Task: estimate the r2SCAN with HSE06's shift result for amorphous As39Sb16Ge8Te37 (remark: a learned potential made the glass).
Answer: refractive index at 1550 nm 4.650

Task: estimate the r2SCAN+rVV10 result for a-Al0.4Ti0.38Hf0.22O1.8 (remark: a learned potential made the glass).
Answer: density 5.068 g/cm³, Young's modulus 140 GPa, mean coordination of the cations 5.39, mean bond length 1.944 Å and formation energy -3.36 eV/atom

Task: estimate the r2SCAN+rVV10 result for a-B0.67Mg0.33O1.335 (remark: a learned potential made the glass).
Answer: density 2.408 g/cm³, Young's modulus 82.2 GPa, mean coordination of the cations 3.85, mean bond length 1.679 Å and formation energy -2.68 eV/atom

Q: What does r2SCAN with HSE06's shift give for a-As47S28Se25 (remark: a learned potential made the glass; this method failed a lab check: Tauc gap, between like materials)?
A: The calculated Tauc gap is 1.64 eV.

Task: estimate the DFT (r2SCAN) result for amorphous Si49C40N11 at 2.800 g/cm³ (remark: a learned potential made the glass).
Answer: static dielectric constant 11.5

Q: What does r2SCAN with HSE06's shift give for amorphous La60Ga40 oxide (remark: a learned potential made the glass)?
A: The calculated Tauc gap is 4.53 eV and the refractive index at 633 nm is 1.996.

Task: estimate the DFT (r2SCAN) result for a-Si0.56Al0.44OxNy (N/(N+O) = 0.39) (remark: a learned potential made the glass).
Answer: static dielectric constant 7.30

Q: What does r2SCAN+rVV10 give for amorphous As8Ge5Se87 (remark: a learned potential made the glass)?
A: The density is 4.210 g/cm³, the Young's modulus is 11.3 GPa, the mean coordination is 2.18, the mean bond length is 2.377 Å and the formation energy is 0.0279 eV/atom.

Q: What does r2SCAN+rVV10 give for a-Al0.61Zr0.31Hf0.08O1.695 (remark: a learned potential made the glass)?
A: The density is 4.662 g/cm³, the Young's modulus is 145 GPa, the mean coordination of the cations is 5.36, the mean bond length is 1.961 Å and the formation energy is -3.41 eV/atom.

Task: estimate the r2SCAN with HSE06's shift result for a-Hf0.59Ti0.31Si0.1O2 (remark: a learned potential made the glass).
Answer: calculated Tauc gap 4.27 eV and refractive index at 633 nm 2.112

Task: estimate the r2SCAN with HSE06's shift result for a-As31Ge27Te42 (remark: a learned potential made the glass; this method failed a lab check: Tauc gap, between like materials).
Answer: calculated Tauc gap 0.667 eV

Task: estimate the r2SCAN with HSE06's shift result for a-Ge40Se21Te39 (remark: a learned potential made the glass; this method failed a lab check: Tauc gap, between like materials).
Answer: calculated Tauc gap 0.573 eV

Task: estimate the r2SCAN with HSE06's shift result for amorphous Sn71Zn29 oxide (remark: a learned potential made the glass).
Answer: refractive index at 633 nm 2.081

Q: What does DFT (r2SCAN) give for a-Hf0.74Al0.26O1.87 (remark: a learned potential made the glass)?
A: The static dielectric constant is 16.3.

Task: estimate the r2SCAN with HSE06's shift result for a-Ga0.66Sn0.25W0.09O1.76 (remark: a learned potential made the glass).
Answer: calculated Tauc gap 3.49 eV and refractive index at 633 nm 1.952

Q: What does r2SCAN+D3 give for amorphous As40S49.8Se10.2 (remark: a learned potential made the glass)?
A: The formation energy is -0.0588 eV/atom.

Q: What does r2SCAN with HSE06's shift give for a-Ti0.63Hf0.2La0.17O1.915 (remark: a learned potential made the glass)?
A: The calculated Tauc gap is 4.20 eV and the refractive index at 633 nm is 2.252.

Q: What does r2SCAN+rVV10 give for a-Al0.73Hf0.27OxNy (N/(N+O) = 0.17) (remark: a learned potential made the glass)?
A: The density is 5.285 g/cm³, the Young's modulus is 164 GPa, the mean coordination of the cations is 4.83, the mean bond length is 1.915 Å and the formation energy is -3.00 eV/atom.

Q: What does r2SCAN with HSE06's shift give for a-Al0.36Hf0.36Ti0.28O1.82 (remark: a learned potential made the glass)?
A: The calculated Tauc gap is 4.25 eV and the refractive index at 633 nm is 2.077.

Q: What does r2SCAN+rVV10 give for a-Se7Si39Te54 (remark: a learned potential made the glass)?
A: The density is 4.071 g/cm³, the Young's modulus is 18.3 GPa, the mean coordination is 2.78, the mean bond length is 2.491 Å and the formation energy is -0.0167 eV/atom.

Task: estimate the r2SCAN with HSE06's shift result for amorphous Hf57Al26Zr17 oxide (remark: a learned potential made the glass).
Answer: calculated Tauc gap 5.46 eV and refractive index at 633 nm 2.049

Task: estimate the r2SCAN+rVV10 result for a-Ag9Se91 (remark: a learned potential made the glass).
Answer: density 4.772 g/cm³, Young's modulus 16.6 GPa, mean coordination 2.44, mean bond length 2.465 Å and formation energy 0.0827 eV/atom

Q: What does r2SCAN with HSE06's shift give for a-Si0.43Al0.39Sr0.18O1.625 (remark: a learned potential made the glass)?
A: The calculated Tauc gap is 6.14 eV and the refractive index at 633 nm is 1.577.

Q: What does DFT (r2SCAN) give for a-Al0.46Hf0.29Ta0.25O1.895 (remark: a learned potential made the glass)?
A: The static dielectric constant is 13.8.

Q: What does DFT (r2SCAN) give for B9Nb36Zr55 metallic glass (remark: a learned potential made the glass)?
A: The density is 7.046 g/cm³, the mean coordination is 12.2, the mean bond length is 3.063 Å and the formation energy is 0.0691 eV/atom.

Q: What does DFT (r2SCAN) give for amorphous Hf62Zr17La13Y8 oxynitride with 25% N (remark: a learned potential made the glass)?
A: The static dielectric constant is 25.2.

Q: What does r2SCAN with HSE06's shift give for a-As20Se57Te23 (remark: a learned potential made the glass)?
A: The refractive index at 1550 nm is 3.421.

Task: estimate the r2SCAN with HSE06's shift result for amorphous Ta88Sc12 oxide (remark: a learned potential made the glass).
Answer: calculated Tauc gap 4.71 eV and refractive index at 633 nm 2.092

Task: estimate the DFT (r2SCAN) result for amorphous Al52Mg25P23 oxide (remark: a learned potential made the glass).
Answer: static dielectric constant 7.63

Q: What does r2SCAN+rVV10 give for a-La0.71Al0.2Si0.09O1.545 (remark: a learned potential made the glass)?
A: The density is 5.535 g/cm³, the Young's modulus is 89.1 GPa, the mean coordination of the cations is 5.97, the mean bond length is 2.329 Å and the formation energy is -3.58 eV/atom.

Task: estimate the DFT (r2SCAN) result for amorphous Hf33Y25Si24Zr18 oxide (remark: a learned potential made the glass).
Answer: static dielectric constant 14.4

Task: estimate the r2SCAN+rVV10 result for a-Al0.5Ca0.41Si0.09OxNy (N/(N+O) = 0.17) (remark: a learned potential made the glass).
Answer: density 2.993 g/cm³, Young's modulus 109 GPa, mean coordination of the cations 4.87, mean bond length 2.093 Å and formation energy -2.90 eV/atom